Within r²SCAN+rVV10, the MoB(001)/InSb(100) interface, coincidence cell 2 is found to have a minimum interfacial distance of 2.40 Å and an interface dipole potential of 0.571 eV. Within r²SCAN+rVV10 with HSE06 band edges, SnS₂(0001) with an YZn(111) overlayer (remark: this method failed a lab check: a barrier's change between two metals on one substrate) is found to have a Schottky barrier Φn of 0.200 eV and a Schottky barrier Φp of 2.08 eV. Within r²SCAN+rVV10 with HSE06 band edges, a film of GdGaO₃(110) on TiO₂(101) [P4₂/mnm] (remark: 4f levels left out) is found to have a valence band lineup (GdGaO₃ measured from TiO₂) of -1.52 eV and a conduction band lineup (GdGaO₃ measured from TiO₂) of 0.933 eV. Within r²SCAN+rVV10, Pt(111) on LiTaO3(10−10) (lithium niobate structure) is found to have an interface spacing of 1.98 Å. ZrN on CdTe(001) was studied in r²SCAN with HSE06 band edges (remark: this method failed a lab check: a barrier's change between two contacts on one III–V crystal; this method failed a lab check: a barrier's change between two nitrides or other such compounds on Si or Ge), where its Schottky barrier Φn equals 0.859 eV and its Schottky barrier Φp equals 0.384 eV. P21/m Bi2In4S9(100) on F-43m AlP(110) was studied in r²SCAN+rVV10 with HSE06 band edges, where its valence band lineup (Bi₂In₄S₉ measured from AlP) equals -1.71 eV and its conduction band lineup (Bi₂In₄S₉ measured from AlP) equals -1.67 eV. Within r²SCAN+rVV10, R-3m KTbS2(10-14) on R-3m BaTiF6(01-12) is found to have an interface separation energy of 0.657 J m⁻², a minimum interfacial distance of 2.19 Å and an interface dipole potential of 0.0307 eV. Within r²SCAN+rVV10 with HSE06 band edges, R-3m Ba3P2O8(0001) on F-43m GaP(110) is found to have a valence band lineup (Ba₃P₂O₈ measured from GaP) of 0.232 eV and a conduction band lineup (Ba₃P₂O₈ measured from GaP) of 5.08 eV. Within r²SCAN+rVV10, Fd-3m ScNi2(110) on F-43m CdTe(110) is found to have a minimum interfacial distance of 2.50 Å and an interface dipole potential of 0.0553 eV. Within r²SCAN+rVV10, Pm-3m TbHg(110) on Pm-3m Sc3InN(110) is found to have an interface separation energy of 2.04 J m⁻², a minimum interfacial distance of 2.37 Å and a V_CPD of 0.834 eV. Within r²SCAN+rVV10, the Rb₂P₃(011)/InGaSb₂(001) [zincblende (100)] interface is found to have an interface separation energy of 0.637 J m⁻², a minimum interfacial distance of 2.61 Å and an interface dipole potential of -2.12 eV. Within r²SCAN+rVV10, the fcc Co(111)/Zr₃Al₃C₅(0001) interface is found to have an interface separation energy of 3.33 J m⁻², a minimum interfacial distance of 2.37 Å and a V_CPD of 2.28 eV. the ZnAl₂O₄(110)/CoAl₂O₄(110) interface was studied in r²SCAN+rVV10, where its interface separation energy equals 4.88 J m⁻², its minimum interfacial distance equals 1.91 Å and its interface dipole potential equals 0.0451 eV. Within r²SCAN+rVV10 with HSE06 band edges, Pnma YScO3(110) on Pbcn BiVO4(010) is found to have a valence band lineup (YScO₃ measured from BiVO₄) of 0.194 eV and a conduction band lineup (YScO₃ measured from BiVO₄) of 2.95 eV. a film of Dy₂O₃(110) on RbErO₂(10-14) was studied in r²SCAN+rVV10 with HSE06 band edges (remark: 4f levels left out), where its valence band lineup (Dy₂O₃ measured from RbErO₂) equals -0.204 eV and its conduction band lineup (Dy₂O₃ measured from RbErO₂) equals 0.199 eV. Al in Fm-3m was studied in r2SCAN meta-GGA, where its bulk modulus equals 93 GPa. In experiments on it, the bulk modulus is 76 GPa (polycrystal, average value).